First-principles data

We ran transition-state theory on HSE06-D3(BJ)//r2SCAN+rVV10 on the etch step *OH + *OH → *O + H2O(g) (H2O forming from OH and a neighbouring OH; once the site has reacted with 2 HCl) on bare monoclinic ZrO2(-111) (1.33 nm² cell) (remark: not checked against measurements; the initial surface may have a lower form; the products lie above the transition state) and found that its log10 of the rate constant of crossing the barrier in s⁻¹ (25 °C) is -13.2, its log10 of the rate constant of crossing the barrier in s⁻¹ (250 °C) is -1.8 and its log10 of the rate constant of crossing the barrier in s⁻¹ (600 °C) is 4.2.
We ran rev-vdW-DF2 on Hf(NH3)Br2(ads) → Hf(NH2)Br2(ads) + H(ads) on HfN(100) with mixed Hf/N termination (remark: the barrier may be too low, as DFT didn't follow the whole path) and found that its N-H distance in the transition state (breaking bond) is 1.38 Å, its magnitude of the transition state's imaginary frequency (rigid slab) is 1286 cm-1, its net Bader charge on the adsorbate in the transition state is -0.40 e and its zero-point correction to the forward barrier is -0.18 eV.